HSE06 on r²SCAN geometries gives an O atom (bonded to 3 In and 1 Zn; 3.09 Å from the defect) at an O vacancy (charge +2; the missing O was bonded to 3 In; nearest metals In at 1.9 Å, In at 2.0 Å, In at 2.2 Å, In at 3.7 Å and In at 3.9 Å) in amorphous In-Zn oxide (In:Zn = 5:1) (remark: such values missed their lab check; a learned potential made the glass) a C_Q (e²qQ/h) of ¹⁷O of -1.68 MHz.
hybrid DFT (HSE06) predicts that a defect pair of a fluorine atom occupying an oxygen lattice site and a gallium atom occupying a zirconium lattice site (F(O)–Ga(Zr)) in m-ZrO2 (charge -1, spin 1/2, on the O site with 3 Zr at a mean 2.09 Å, about C1 symmetry, nucleus: Zr with 7 O at 2.03 to 2.30 Å, 3.44 Å from the atom with the most spin) (remark: this charge is never the stable one) has a CQ(⁹¹Zr) of -29.5 MHz, a quadrupolar asymmetry parameter ηQ of 0.46, a net spin within the atom's Voronoi cell of 0.017 electrons, a local s-channel spin population (PAW-sphere projection) of 0.001 electrons and an integrated d spin density inside the atomic PAW sphere of 0.013 electrons.
optB88-vdW//rev-vdW-DF2 predicts that the reaction Mo(CH3C(CH2)(CH3)N)((CH3)3CN)* → Mo((CH3)3CN)* + CH3C(CH2)(CH3)N* on Mo/Si-terminated tetragonal MoSi2(110) (remark: this method puts whole depositions too far uphill) has a ΔE_rxn (species adsorbed separately) of 0.76 eV.
DFT (PBEsol) gives As at the (530)[001] Σ17 symmetric tilt GB in bcc Mo (one solute per 0.87 nm² of boundary area) (remark: only its sign in r2SCAN was checked against measurements) a Δ(2γ_int) per solute atom in the Rice-Wang model, solute in the as-cleaved position (negative = embrittling) of -1.81 eV.
DFT (r2SCAN) predicts that the recoil ejection of Br from the surface of clean Ge(100)-p(2×2) buckled-dimer surface after addition of 0.8 HBr per nm² (outermost Br coordinated to 1 Ge of the surface, kicked straight out along the normal, lateral cell area 1.28 nm², 0 K) (remark: Bader's method divides the host's own bonds unreliably) has an average net atomic charge (Bader) per Ge atom bonded to it before the recoil is applied of 0.33 e.
r²SCAN+rVV10 predicts that the band of the Zr-O stretch of O bonded to Hf and Zr (mixed with the Zr-N stretch of N bonded to two C and Zr; Hf-O stretch of OH bonded to Hf and Zr; one mode per cell) at the reacting site after the step Hf-O-H* + Zr(NMe2)4 → Hf-O-Zr(NMe2)3* + HNMe2 (earlier: HfCl4 binds at O-H and loses Cl as HCl, then H2O replaces the grafted group's Cl with OH, releasing HCl (three times)) on α-cristobalite SiO2(101) surface with 4.9 single silanol groups per nm² (1.6 nm² per periodic cell) (remark: not checked against measurements; the product may have lower forms; less sure, as it couples to atoms that were held) has an infrared intensity per cell for polarization perpendicular to the surface of 89 km/mol.
r²SCAN+rVV10 predicts that a parallel bilayer of MgCl2 on GaS with its upper layer shifted 5/12 of the cell's long diagonal from AbbA AbC stacking (sites lettered from the bottom, anions in capitals, strained to a common lattice, AbbA BcA is at 1/3) (remark: not checked against measurements) has an E − E(AbbA BcA) of 6.02 meV per unit cell, an interlayer spacing d (between the facing atomic planes) of 3.237 angstrom and a change in electrostatic potential from the bottom vacuum to the top vacuum of 91.0 mV.
LAK on r²SCAN geometries gives an O atom (bonded to 2 Ga and 1 Zn at 1.82 to 2.08 Å) in amorphous ternary oxide containing gallium and zinc in a mole ratio of 2 to 1 (defect-free, melt-quenched sample 3) (remark: such values missed their lab check; a learned potential made the glass) a C_Q (e²qQ/h) of ¹⁷O of 4.33 MHz.